PBEsol on rescaled r²SCAN geometries gives one additional O atom incorporated in an amorphous Ti60Ni40 matrix (in one cell, at the most stable site, with nearby atoms Ti 2.05, Ti 2.07, Ti 2.08, Ti 2.08, Ti 2.20, Ti 2.22 Å away, without zero-point energy) (remark: not checked against measurements; a learned potential made the glass) a dissolution energy per atom from gaseous triplet O2 at the most stable site of -5.71 eV.